Calculated properties

Q: What does harmonic transition-state theory on r²SCAN+rVV10//rev-vdW-DF2 give for the reaction MoBr* + H* → Mo* + HBr* on Mo(111) (remark: the same calculation in rev-vdW-DF2 missed its lab check on barriers; probably too high; no saddle, and the path may rise further)?
A: The log10 of the forward rate coefficient in s⁻¹ per surface site at 200 °C, for unit coverages of the reactants is -16.2, the log10 of the forward rate coefficient in s⁻¹ per surface site at 300 °C, for unit coverages of the reactants is -10.9 and the log10 of the forward rate coefficient in s⁻¹ per surface site at 400 °C, for unit coverages of the reactants is -7.1.

Q: What does HSE06 + transition-state theory with r²SCAN prefactors give for missing oxygen atom in amorphous In-Ga-Zn oxide with In, Ga and Zn in the atomic ratio 3:1:1 (168-atom sample no. 6) (remark: a learned potential made the glass; not checked against measurements)?
A: The log10 of the defect diffusivity in cm²/s, charge +2, 100 °C is -23.4, the log10 of the defect diffusivity in cm²/s, charge +2, 200 °C is -18.2, the log10 of the defect diffusivity in cm²/s, charge +2, 300 °C is -14.9 and the log10 of the defect diffusivity in cm²/s, charge +2, 400 °C is -12.7.

Q: What does PBEsol give for the polar Pca2₁ phase of ZrO$_{2}$ with 6.25 cat.% Ga and compensating vacancies on 1.56% of O sites ((001) film at +1% biaxial strain, one quasi-random Zr30Ga2O63 cell, single domain, axis 1 the long one and 3 along the polarization as counted from fluorite) (remark: not checked against measurements)?
A: The stiffness tensor element c$_{11}$ is 276 GPa, the stiffness tensor element c$_{22}$ is 351 GPa, the stiffness tensor element c$_{33}$ is 357 GPa, the stiffness tensor element c$_{23}$ is 120 GPa, the stiffness tensor element c$_{13}$ is 92 GPa and the stiffness tensor element c$_{12}$ is 99 GPa.

Task: estimate the PBE0-D3(BJ)//ωB97X-D3(BJ) result for the gas-phase ion-pair formation e⁻ + Ti(NEt2) → Ti⁻ + NEt2⁺ (rearranged) + e⁻ (remark: not checked against measurements; a ground state's spin is unsure).
Answer: thermodynamic energy threshold E$_{thr}$ at 0 K 7.86 eV

Q: What does LAK on r²SCAN geometries give for a Zn atom (neighbours O at 1.86 and 1.89 Å; nearest metal In at 3.01 Å; 1.89 Å from the defect) at an O vacancy (charge +1; the missing O was bonded to 1 In and 3 Zn; nearest metals Zn at 1.9 Å, Zn at 2.5 Å, In at 2.5 Å, Zn at 2.7 Å and Zn at 3.0 Å) in non-crystalline In-Zn oxide of metal composition In:Zn = 1:2 (remark: a learned potential made the glass; this form is never the stable one in HSE06)?
A: The s-orbital spin population in the atom's PAW sphere is 0.058 electrons, the p component of the local spin magnetization in the PAW sphere is 0.052 electrons and the n$_{d}$↑ − n$_{d}$↓ in the atom's PAW sphere is 0.009 electrons.

Task: estimate the optB88-vdW//rev-vdW-DF2 result for Co(iPr-amd)2 adsorbed on Co/Si-terminated CoSi2(110) (iPr-amd: N,N'-diisopropylacetamidinate) (remark: the same calculation in rev-vdW-DF2 missed its lab check).
Answer: E$_{ads}$ (negative if bound) -2.88 eV and formation energy w.r.t. Co(s) + CH$_{4}$(g) + NH$_{3}$(g) + H$_{2}$(g) 12.01 eV

Task: estimate the RPBE result for adsorbed atomic Nb on Al-terminated Al$_{3}$Nb(103) (D0_22 structure) (ideal cut, lowest-energy termination) (remark: not checked against measurements; its lowest form is Nb on Al's site plus Al adatom; uses lower magnetic states in which it wasn't relaxed; this ideal face wouldn't be stable in equilibrium).
Answer: E$_{form}$^eff (T = 300 °C, vs. bulk crystal at exact stoichiometry) 1.13 eV

Q: What does r2SCAN give for the (111) facet of cubic C in Fd$\bar{3}$m (18.5 Å slab, cut between atomic planes 1.54 Å apart, reconstructed in a cell of 2.52 × 4.36 Å, for the C atom 2.22 Å below the outermost atom)?
A: The Bader charge is 0.00 e, the nearest-neighbor C-C distance is 1.519 Å and the site-resolved magnetic moment is 0.02 μB.

Q: What does rev-vdW-DF2 give for the band of the Hf-Cl stretch of Cl bonded to two Hf (mixed with the skeletal bend at Hf bonded to Cl and six O; one mode per cell) at the reacting site after the step O-H* + HfCl4 → O-HfCl3* + HCl on hydroxylated (001) face of monoclinic-phase HfO$_{2}$ with bridge-bonded OH at an areal density of 7.6 nm⁻² (1.1 nm² cell) (remark: not checked against measurements; the product may have lower forms; less sure, as it couples to atoms that were held)?
A: The surface-normal component of the infrared intensity per cell is 8.5 km/mol.

Task: estimate the PBE0-D3(BJ) on r²SCAN+rVV10 geometries result for one Cl2 molecule in amorphous sp²-bonded BN (at one cell's lowest site, centred 3.04 Å from the nearest atom of the undisturbed glass, closest contact Cl to B 3.05 Å) (remark: not checked against measurements; the glass is a bond-switching model; for the intact gas, which may also react with the glass).
Answer: incorporation energy E$_{inc}$ (free-gas reference, negative means bound) -0.46 eV

Task: estimate the PBE0-D3(BJ) result for gaseous [AlH2(OMe)]2.
Answer: molecular dipole 0.02 D, HOMO energy level -7.67 eV, calculated energy difference between the LUMO and the HOMO 7.08 eV, ZPE correction to the electronic energy 301.7 kJ/mol, S° at T = 298 K 398 J/(mol K) and harmonic frequency of the strongest IR band 1904 1/cm

Task: estimate the RPBE//rev-vdW-DF2 result for the reaction Mo((CH3)3CN)2(N(CH3)2)(NH2)* → Mo((CH3)3CN)2(HN(CH3)2)(NH)* on Mo/N-terminated β-Mo2N(001).
Answer: E$_{a}$ from the adsorbed reactant 1.69 eV